Computed values

bare C54-TiSi2(001) vs. a-SiO2 (4.1 OH/nm²), initial uptake of tricarbonyl(trimethylenemethane)ruthenium after the inhibitor acetylacetone (enol) (100 Pa; a layer with a one-molecule gap in each cell wherever it stays), precursor at 10 Pa; transition-state theory on r2SCAN+rVV10 (no better than guessing on published processes) (remark: this method missed its lab check on sticking probabilities; first steps on ideal surfaces, not a film's selectivity; one patch of a glass that a learned potential made; the reference surface relaxed to a lower form; the slab has a lower form; this approach missed its lab check on selectivity; uptake on TiSi2(001) is rough); log10 of the uptake rate on TiSi2(001) over that on SiO2 (150 °C): 7.6